Simulation summary

[DFT-r2SCAN] CdS (P63mc), wurtzite phase, under pure shear stress on the (0001) plane in the [1-100] direction: shortest Cd–S bond length at peak stress among bonds present in the unstrained crystal = 2.52 Å, length of the longest original Cd–S bond at the stress maximum = 2.63 Å